Calculated properties

the reaction MoH2Cp2* → MoH2(cyclo[CCHCHCHCH])(Cp)* + H* on Mo(110) precovered with 4.6 H per nm², 1.75 nm² cell / optB88-vdW//rev-vdW-DF2 (remark: the same calculation in rev-vdW-DF2 missed its lab check on clean surfaces' barriers; the clean surface's value is doubtful) / energy of the transition state less that on the clean surface, both relative to the gas: 0.12 eV